Simulation summary

tetragonal ZrO2, silicon interstitial
functional: r2SCAN
remark: the guest may have taken a host atom's site
Bader charge on Si for defect charge state q = 0: 2.08 e

clean α-Al2O3(0001) surface, Ru atom (bonded to 10 C, and to Al of the surface) of intact adsorbed RuCp2, coverage 0.73 per nm²
functional: PBEsol ΔSCF on r²SCAN+rVV10 geometries
remark: its lab check passed, but had no case like this; its calibration, in a metal, may not carry over; less sure for a transition metal in a compound
Ru 3d5/2 BE (vs. E_vac of the adsorbate-free surface, one-point calibration to experiment): 286.20 eV

CdS (P63mc), extrinsic stacking fault on (0001)
functional: PBEsol on r²SCAN geometries
electron potential-energy step across the fault, towards the cation face: -0.102 eV

Si, carbon interstitial, charge +1, spin 1/2, about C2v symmetry, nucleus: Si with 4 Si at 2.34 to 2.36 Å, 3.29 Å from the atom with the most spin, mean of 4 alike
functional: r²SCAN on HSE06 geometries
remark: the isotropic part lacks core polarization
isotropic part of the ²⁹Si hyperfine tensor: -28.1 MHz
anisotropic HF interaction constant b for ²⁹Si (defined by A∥ = a + 2b): -4.99 MHz

gas-phase dissociative ionization e⁻ + HfCl4(SMe2) → HfCl4⁺ + Me2S + 2 e⁻
functional: PBE0-D3(BJ)//ωB97X-D3(BJ)
remark: not checked against measurements
thermochemical threshold at 0 K: 12.04 eV

gas-phase dissociative electron attachment e⁻ + Ti(NEt2) → Ti⁻ + NEt2
functional: r²SCAN-D4//ωB97X-D3(BJ)
remark: not checked against measurements; a ground state's spin is unsure
thermochemical threshold at 0 K: 2.65 eV

W(110) with 8.0×10¹⁴ F/cm² on its terrace, etch step *WOF + *F → WOF2(g) (the W is an adatom, and takes F from the terrace), 1.13 nm² cell
functional: RPBE//r²SCAN+rVV10
remark: not checked against measurements
reaction energy to the most stable adsorbed product state found: 0.10 eV

the gas-phase dissociative electron attachment e⁻ + Ni(MeCp)H → NiH + MeCp⁻
functional: ωB97M-V//ωB97X-D3(BJ)
remark: not checked against measurements
thermochemical threshold at 0 K: 1.04 eV

4H-SiC (P63mc), As on Si's site next to a vacancy of C, 4H polytype, charge +2, spin 1/2, on the hexagonal site of C and the hexagonal site of Si, about C3v symmetry
functional: DD-PBE0 on HSE06 geometries
total arsenic spin population: 0.22 electrons
total carbon spin population: 0.32 electrons
total silicon spin population: 0.46 electrons

S substituting for Cu at the metastable form of the coincidence interface of Al-terminated θ-CuAl2(001) with N-terminated WC-type TaN(0001), one solute atom per 1.08 nm², matched at 3:15 surface cells, rotated by 15°, TaN strained by 0.1% and -3.7%
functional: RPBE
remark: the same calculation in r2SCAN missed its lab check; an idealized interface, with no sites tried inside the TaN; the clean interface may be only metastable; a lower structure may exist; the fracture surfaces are metastable; a lower, rearranged form isn't counted; the conductor would break within itself first
effect of solute on work of separation, per solute atom, Rice-Wang (positive = cohesion-enhancing, negative = embrittling), CuAl2-side fracture surface carrying the solute: -1.03 eV

a single Au adatom at an A step (with a square microfacet) of Al(111)
functional: transition-state theory on RPBE with r²SCAN+rVV10's prefactor
remark: the same calculation in r2SCAN+rVV10 missed its lab check on barriers
hop frequency per pathway for crossing the descending step at 25 °C: 4.2e+09 s⁻¹
hop frequency per pathway for crossing the descending step at 100 °C: 1.4e+10 s⁻¹
hop frequency per pathway for crossing the descending step at 250 °C: 5.4e+10 s⁻¹

reaction Ta((CH3)3CN)(N(CH3)2)2(NH)* → Ta((CH3)3CN)(HN(CH3)2)(N(CH3)2)N* on N-terminated ε-TaN(10-11)
functional: optB88-vdW//rev-vdW-DF2
remark: the same calculation in rev-vdW-DF2 missed its lab check
activation barrier relative to the adsorbed reactant: 1.17 eV

an isolated pair of neutral Cr and Cs atoms, lowest electronic state found
functional: scalar-relativistic r²SCAN
HOMO eigenvalue at an interatomic distance of 0.3 Å: -3.99 eV
HOMO eigenvalue at an interatomic distance of 0.35 Å: -5.51 eV
HOMO eigenvalue at an interatomic distance of 0.4 Å: -4.64 eV
HOMO eigenvalue at an interatomic distance of 0.45 Å: -5.48 eV
HOMO eigenvalue at an interatomic distance of 0.5 Å: -4.95 eV
HOMO eigenvalue at an interatomic distance of 0.6 Å: -5.16 eV

the reaction (Cp)* → cyclo[CCHCHCHCH]* + H* on Ni(111)
functional: r²SCAN+rVV10//rev-vdW-DF2
remark: not checked against measurements
reaction energy with each species adsorbed separately: 0.68 eV

the reaction Al(acac)(CH3)2* → Al(CH3)2* + acac* on Al/Rh-terminated RhAl(110), acac: acetylacetonate
functional: optB88-vdW//rev-vdW-DF2
remark: the same calculation in rev-vdW-DF2 missed its lab check; only an estimate, as no saddle converged
activation barrier relative to the adsorbed reactant: 1.18 eV
transition-state energy relative to the gas-phase reactant: -0.36 eV

InGaZnO4 (amorphous, low density, 4.75 g/cm³), O atom (bonded to 1 In and 2 Ga; 2.89 Å from the defect) at interstitial H (charge -1; as H on metal; nearest metals Ga at 1.6 Å, Ga at 2.0 Å, Ga at 2.8 Å, Zn at 3.3 Å and In at 3.4 Å)
functional: r2SCAN
remark: such values missed their lab check; a learned potential made the glass; usually not the lowest form at this charge
¹⁷O quadrupole coupling C_Q (eQV_zz/h): 4.81 MHz
η (EFG): 0.31